YZnPTe in No. 166 by rev-vdW-DF2 -> density of states within about 0.2 eV of the Fermi level 0.091 states/eV per atom
Pd$_{2}$CuSn in No. 123 by DFT-r2SCAN -> density of states within about 0.2 eV of the Fermi level 0.567 states/eV per atom